Simulation summary

PBEsol with the coupling to phonons, with spin-orbit coupling gives NiAs-type BiRh a γ (with SOC) of 6.07 mJ/(mol K²).